Simulation summary

crystal  symmetry  system  functional  bulk modulus K [GPa]
CaMg2As2O8  R-3, No. 148  -  SevenNet-0 (machine-learned potential)  64
BCl3  P6_3/m, No. 176  at 8 GPa  HSE06+D3  44
ZnAl2SnN4  I-42m  -  optPBE-vdW  160
RuPdAs  F-43m, No. 216  -  DFT (PBEsol)  202